Simulation summary

r2SCAN+rVV10//rev-vdW-DF2 predicts that SiF₃CH₃(a) → SiF₂CH₃(a) + F(a) on the Mo(110) facet (remark: the same calculation in rev-vdW-DF2 missed its lab check; DFT didn't follow the whole path) has an activation energy (E_a) relative to the adsorbed reactant state of 0.23 eV and a transition-state energy referenced to the vapor-phase reactant of -0.23 eV.
optB88-vdW//rev-vdW-DF2 gives the reaction OBO* → BO* + O* on Ir(111) (remark: the same calculation in rev-vdW-DF2 missed its lab check) an activation energy (E_a) relative to the adsorbed reactant state of 1.59 eV.
rev-vdW-DF2 predicts that H atom transfer from adsorbed SiH₃OCH(CH₃)₂ to the Si-terminated C54-TiSi₂(111) surface, leaving SiH₂OCH(CH₃)₂* (remark: this method missed its lab check) has an activation energy (E_a) relative to the adsorbed reactant state of 0.12 eV and a transition-state energy referenced to the vapor-phase reactant of -0.59 eV.
optB88-vdW//rev-vdW-DF2 predicts that the surface reaction Al(Me-amd)I2(ads) → Al(Me-amd)I(ads) + I(ads) on Al₃Sc(111) with Al/Sc termination (Me-amd: N,N'-dimethylacetamidinate) (remark: the same calculation in rev-vdW-DF2 missed its lab check; an adsorbate has partly split) has an activation energy (E_a) relative to the adsorbed reactant state of 0.07 eV.
RPBE//rev-vdW-DF2 gives the reaction cyclo[C(CCH)CCHCHCH]* → cyclo[C(CC)CCHCHCH]* + H* on Al/Ni-terminated NiAl(110) an activation energy (E_a) relative to the adsorbed reactant state of 1.11 eV.
r2SCAN+rVV10//rev-vdW-DF2 gives the reaction Si2Cl6* → SiCl2SiCl3* + Cl* on Ni/Si-terminated NiSi(111) precovered with 2.6 Si per nm² (1.16 nm² cell) (remark: the same calculation in rev-vdW-DF2 missed its lab check on clean surfaces' barriers) an activation energy (E_a) relative to the adsorbed reactant state of 0.52 eV, a reverse E_a relative to isolated adsorbed products of 1.56 eV and a transition-state energy referenced to the vapor-phase reactant of -0.03 eV.
r2SCAN+rVV10//rev-vdW-DF2 predicts that the reaction Ta(CH3O)3(NH)* → Ta(CH3O)3* + NH* on N-terminated ε-TaN(10-11) (remark: the same calculation in rev-vdW-DF2 missed its lab check; the saddle has no imaginary mode on a rigid slab) has an activation energy (E_a) relative to the adsorbed reactant state of 0.58 eV.
optB88-vdW//rev-vdW-DF2 gives the decomposition of surface-bound RuO₃ to surface-bound RuO₂ and O on Ru(0001) already carrying 9.8 O adatoms per nm² (slab cell with a surface area of 1.02 nm²) (remark: the same calculation in rev-vdW-DF2 missed its lab check on clean surfaces' barriers) an activation energy (E_a) relative to the adsorbed reactant state of 0.47 eV, a reverse E_a relative to isolated adsorbed products of 0.69 eV and a transition-state destabilization relative to the clean surface, both energies referenced to the gas (positive = less stable) of 1.75 eV.